Calculated properties

1. reaction MoH2Cp2* → MoH2(cyclo[CCHCHCHCH])(Cp)* + H* on Mo(110) precovered with 11.4 H per nm², lateral cell area: 1.75 nm²: harmonic transition-state theory on r²SCAN+rVV10//rev-vdW-DF2 (remark: the same calculation in rev-vdW-DF2 missed its lab check on clean surfaces' barriers; an adsorbed state may be short-lived; the barrier may be far too high, as the path may not begin at the reactant's lowest pose; may be too fast, as any rise to the separated fragments isn't counted) log10 of the forward rate coefficient in s⁻¹ at 200 °C 4.0, log10 of the forward rate coefficient in s⁻¹ at 300 °C 5.6, log10 of the forward rate coefficient in s⁻¹ at 400 °C 6.7
2. reaction RhCp(CO)2* → Rh(CO)2* + (Cp)* on Rh(111) precovered with 1.9 (Cp) per nm², lateral cell area: 1.57 nm²: harmonic transition-state theory on optB88-vdW//rev-vdW-DF2 (remark: the same calculation in rev-vdW-DF2 missed its lab check on clean surfaces' barriers; DFT didn't follow the whole path; may be too fast, as any rise to the separated fragments isn't counted) log10 of the forward rate coefficient in s⁻¹ at 200 °C 1.6, log10 of the forward rate coefficient in s⁻¹ at 300 °C 3.4, log10 of the forward rate coefficient in s⁻¹ at 400 °C 4.6, log10 of the reactive sticking coefficient at 300 °C, neglecting site blocking by the layer 0.0
3. the reaction CH2CH(CH2)O* → CH2CH(CH)O* + H* on Ir(111): harmonic transition-state theory on r²SCAN+rVV10//rev-vdW-DF2 (remark: the same calculation in rev-vdW-DF2 missed its lab check on barriers) log10 of the forward rate coefficient in s⁻¹ at 200 °C 5.9, log10 of the forward rate coefficient in s⁻¹ at 300 °C 7.1, log10 of the forward rate coefficient in s⁻¹ at 400 °C 8.0, log10 of the reverse rate constant in s⁻¹ at 300 °C, per site at unit coverages 9.2
4. reaction Ru(PhEt)(chd)* → Ru(cyclo[CH2CHCHCHCHCH])(PhEt)* + H* on Ru(0001) precovered with 7.5 NH per nm², 1.59 nm² cell, PhEt: ethylbenzene, chd: 1,3-cyclohexadiene: harmonic transition-state theory on optB88-vdW//rev-vdW-DF2 (remark: the same calculation in rev-vdW-DF2 missed its lab check on clean surfaces' barriers; may be too fast, as any rise to the separated fragments isn't counted) log10 of the forward rate coefficient in s⁻¹ at 200 °C 4.4, log10 of the forward rate coefficient in s⁻¹ at 300 °C 5.9, log10 of the forward rate coefficient in s⁻¹ at 400 °C 6.9
5. reaction Al(Me-amd)Cl* → Al(Me-amd)* + Cl* on Al-terminated RuAl(100), Me-amd: N,N'-dimethylacetamidinate: harmonic transition-state theory on rev-vdW-DF2 (remark: this method missed its lab check on barriers) log10 of the forward rate coefficient in s⁻¹ at 200 °C 8.6, log10 of the forward rate coefficient in s⁻¹ at 300 °C 9.5, log10 of the forward rate coefficient in s⁻¹ at 400 °C 10.1, log10 of the reverse rate constant in s⁻¹ at 300 °C, per site at unit coverages 10.7
6. surface reaction NbCl5(ads) + SiI3(ads) → NbCl4(ads) + SiClI3(ads) on Si-terminated NbSi2(10-12): harmonic transition-state theory on rev-vdW-DF2 (remark: this method missed its lab check on barriers; a lower path, on which other bonds change too, may exist; further bonds break past the saddle) log10 of the forward rate constant in site⁻¹ s⁻¹ at 200 °C and unit coverages 0.9, log10 of the forward rate constant in site⁻¹ s⁻¹ at 300 °C and unit coverages 2.9, log10 of the forward rate constant in site⁻¹ s⁻¹ at 400 °C and unit coverages 4.3, log10 of the reverse rate constant in s⁻¹ at 300 °C, per site at unit coverages 9.3
7. the reaction CH3CN* → CH2CN* + H* on Co(0001): harmonic transition-state theory on rev-vdW-DF2 (remark: this method missed its lab check on barriers) log10 of the forward rate coefficient in s⁻¹ at 200 °C 5.1, log10 of the forward rate coefficient in s⁻¹ at 300 °C 6.4, log10 of the forward rate coefficient in s⁻¹ at 400 °C 7.4, log10 of the reverse rate constant in s⁻¹ at 300 °C, per site at unit coverages 8.6, log10 of the probability of reaction per surface impingement from the gas at 300 °C 0.0
8. the reaction Mo(PF3)6* → Mo(PF3)5* + PF3* on Si-terminated tetragonal MoSi2(112): harmonic transition-state theory on RPBE//rev-vdW-DF2 (remark: the reactant is unbound in this method, so this means little) log10 of the forward rate coefficient in s⁻¹ at 200 °C -4.1, log10 of the forward rate coefficient in s⁻¹ at 300 °C -1.1, log10 of the forward rate coefficient in s⁻¹ at 400 °C 1.0
9. the reaction HN(CH3)2* → CH3NHCH2* + H* on Ni(111): harmonic transition-state theory on optB88-vdW//rev-vdW-DF2 (remark: the same calculation in rev-vdW-DF2 missed its lab check on barriers) log10 of the forward rate coefficient in s⁻¹ at 200 °C 4.1, log10 of the forward rate coefficient in s⁻¹ at 300 °C 5.6, log10 of the forward rate coefficient in s⁻¹ at 400 °C 6.7, log10 of the reverse rate constant in s⁻¹ at 300 °C, per site at unit coverages 5.8, log10 of the probability of reaction per surface impingement from the gas at 300 °C -1.1
10. reaction Al(CH3CH(CH2)CH3)2* → Al(CH3CH(CH2)CH3)* + CH3CH(CH2)CH3* on Al-terminated Al3Ti(110): harmonic transition-state theory on r²SCAN+rVV10//rev-vdW-DF2 (remark: the same calculation in rev-vdW-DF2 missed its lab check on barriers; no saddle was found on the path) log10 of the forward rate coefficient in s⁻¹ at 200 °C 12.9, log10 of the forward rate coefficient in s⁻¹ at 300 °C 13.0, log10 of the forward rate coefficient in s⁻¹ at 400 °C 13.0, log10 of the reverse rate constant in s⁻¹ at 300 °C, per site at unit coverages 12.8
11. surface dissociation step CH3CHCH* + * → CH3CCH* + H* on Al/Rh-terminated RhAl(110): harmonic transition-state theory on r²SCAN+rVV10//rev-vdW-DF2 (remark: the same calculation in rev-vdW-DF2 missed its lab check on barriers) log10 of the forward rate coefficient in s⁻¹ at 200 °C 7.3, log10 of the forward rate coefficient in s⁻¹ at 300 °C 8.3, log10 of the forward rate coefficient in s⁻¹ at 400 °C 9.1, log10 of the reverse rate constant in s⁻¹ at 300 °C, per site at unit coverages 2.2
12. decomposition of surface-bound Al(CH3CH(CH3)O)Cl to adsorbed Al(CH3CH(CH3)O) and an adsorbed chlorine atom on the aluminum-terminated (110) face of γ-TiAl: harmonic transition-state theory on RPBE//rev-vdW-DF2 log10 of the forward rate coefficient in s⁻¹ at 200 °C 6.2, log10 of the forward rate coefficient in s⁻¹ at 300 °C 7.5, log10 of the forward rate coefficient in s⁻¹ at 400 °C 8.3, log10 of the reverse rate constant in s⁻¹ at 300 °C, per site at unit coverages 12.2
13. reaction Ti(N(CH3)2)* → Ti* + N(CH3)2* on Si/Ti-terminated C54-TiSi2(131) (axes a < b < c): harmonic transition-state theory on r²SCAN+rVV10//rev-vdW-DF2 (remark: the same calculation in rev-vdW-DF2 missed its lab check on barriers) log10 of the forward rate coefficient in s⁻¹ at 200 °C -0.8, log10 of the forward rate coefficient in s⁻¹ at 300 °C 1.6, log10 of the forward rate coefficient in s⁻¹ at 400 °C 3.2, log10 of the reverse rate constant in s⁻¹ at 300 °C, per site at unit coverages 7.1
14. surface dissociation step AlClF* + * → AlCl* + F* on Al/Ir-terminated IrAl(110): harmonic transition-state theory on RPBE//rev-vdW-DF2 log10 of the forward rate coefficient in s⁻¹ at 200 °C 1.7, log10 of the forward rate coefficient in s⁻¹ at 300 °C 3.7, log10 of the forward rate coefficient in s⁻¹ at 400 °C 5.1, log10 of the reverse rate constant in s⁻¹ at 300 °C, per site at unit coverages 9.2
15. the reaction SiI3* → SiI2* + I* on Ni-terminated δ-Ni2Si(100) (axes b < a < c): harmonic transition-state theory on optB88-vdW//rev-vdW-DF2 (remark: the same calculation in rev-vdW-DF2 missed its lab check on barriers; no saddle was found on the path) log10 of the forward rate coefficient in s⁻¹ at 200 °C 13.0, log10 of the forward rate coefficient in s⁻¹ at 300 °C 13.1, log10 of the forward rate coefficient in s⁻¹ at 400 °C 13.1
16. conversion of cyclo[CH(SiI3)CHCHCHCH]* to cyclo[CH(SiI2)CHCHCHCH]* + I* over IrSi(011) (Si-terminated, axes chosen so that b < a < c): harmonic transition-state theory on RPBE//rev-vdW-DF2 log10 of the forward rate coefficient in s⁻¹ at 200 °C 2.5, log10 of the forward rate coefficient in s⁻¹ at 300 °C 4.4, log10 of the forward rate coefficient in s⁻¹ at 400 °C 5.7, log10 of the reverse rate constant in s⁻¹ at 300 °C, per site at unit coverages -6.9, log10 of the probability of reaction per surface impingement from the gas at 300 °C -12.1